HSE06 hybrid DFT run on AlScTe3 [Pmm2], 2 + 2 superlattice finished: formation energy per atom = -0.83 eV/atom
r2SCAN meta-GGA run on CoIrMn2Pt4 [P4/mmm], 2 + 2 superlattice (remark: not the ground state; doubtful) finished: formation energy per atom = -0.39 eV/atom
r2SCAN meta-GGA run on PbFCl-type FLaS finished: formation energy per atom = -3.49 eV/atom
r2SCAN meta-GGA run on CZr2 [P-3m1] finished: formation energy per atom = -0.74 eV/atom
HSE06 hybrid DFT run on ordered Ba2Zn0.5Cd0.5 [P4/mmm], 1 + 1 superlattice (remark: doubtful: it includes the strain energy of another functional's geometry) finished: formation energy per atom = -0.18 eV/atom
rSCAN run on Ag5Pt [P4/mmm] (remark: doubtful: it includes the strain energy of another functional's geometry) finished: formation energy per atom = -0.01 eV/atom
HSE06 hybrid DFT run on ordered Ru2Si0.5Ge0.5 [P21/c], 2 + 2 superlattice (remark: doubtful: it includes the strain energy of another functional's geometry) finished: formation energy per atom = -0.36 eV/atom
PET-OMAD-S (machine-learned potential) run on Ba2Zn [I4/mmm] finished: formation energy per atom = -0.09 eV/atom
DFT (PBEsol) run on BiO4Ta [I41/amd] finished: formation energy per atom = -2.14 eV/atom
MACE-MPA-0 (machine-learned potential) run on HfNi4Si4Zr [Cmme], 2 + 2 superlattice finished: formation energy per atom = -0.80 eV/atom
DFT (PBEsol) run on CrFeGe2 [Fm-3m] finished: formation energy per atom = 0.06 eV/atom
MACE-MPA-0 (machine-learned potential) run on Ag4Pb2S3Se3 [Cm], 2 + 2 superlattice finished: formation energy per atom = -0.12 eV/atom
DFT (PBEsol) run on TiVB2 [P21/m], 4 + 4 superlattice finished: formation energy per atom = -0.88 eV/atom
BEEF-vdW run on GaLaNPd [P4/nmm] finished: formation energy per atom = -0.92 eV/atom
GAM run on NaLiPbGeBr3Cl3 [R3], 2 + 2 superlattice finished: formation energy per atom = -1.24 eV/atom
DFT (PBEsol) run on Fe2InS2 [I4/mmm] finished: formation energy per atom = -0.45 eV/atom
r2SCAN meta-GGA run on AgHfZrPd [P4mm] finished: formation energy per atom = -0.42 eV/atom
r2SCAN meta-GGA run on 2H-CuGaO2 finished: formation energy per atom = -1.51 eV/atom
RPA@r2SCAN run on Ni2PdPtSi2 [P4mm], 1 + 1 superlattice finished: formation energy per atom = -0.59 eV/atom
HSE06 hybrid DFT run on AgGaPd2 [P4/mmm] finished: formation energy per atom = -0.59 eV/atom
r2SCAN meta-GGA run on LaNiSiSn [Cmcm] finished: formation energy per atom = -0.77 eV/atom
HSE06 hybrid DFT run on Ca2CuLiO4 [P4/mmm] finished: formation energy per atom = -2.05 eV/atom
r2SCAN meta-GGA run on AgAuCa4N2 [C2/m], 2 + 2 superlattice finished: formation energy per atom = -0.83 eV/atom
DFT-LDA run on C3Zn2 [C2/m] (remark: doubtful: it includes the strain energy of another functional's geometry) finished: formation energy per atom = 0.68 eV/atom
r2SCAN+rVV10 run on MoS6Se2SnTa2 [Pm], 1 + 1 superlattice finished: formation energy per atom = -0.81 eV/atom
RPA@PBEsol run on FeCoNi2 [P4/mmm] (remark: doubtful: it includes the strain energy of another functional's geometry) finished: formation energy per atom = -0.07 eV/atom
RPA@r2SCAN run on Ni3C [R-3c] finished: formation energy per atom = 0.13 eV/atom [experiment: Ni3C (hexagonal, R-3c): formation enthalpy 36 kJ/mol (298 K)]
AM05 run on B2MoRe [I-4m2], 1 + 1 superlattice (remark: doubtful: it includes the strain energy of another functional's geometry) finished: formation energy per atom = -0.36 eV/atom
DFT (PBEsol) run on GeTi3 [Pm-3n] finished: formation energy per atom = -0.47 eV/atom
DFT (PBEsol) run on Ta3Au [P4/mmm] finished: formation energy per atom = -0.06 eV/atom
HSE06 hybrid DFT run on Ir2GaSn [P-6m2] (remark: doubtful: it includes the strain energy of another functional's geometry) finished: formation energy per atom = -0.31 eV/atom
AM05 run on GaNiPdSiSr [Pma2], 2 + 2 superlattice (remark: doubtful: it includes the strain energy of another functional's geometry) finished: formation energy per atom = -0.64 eV/atom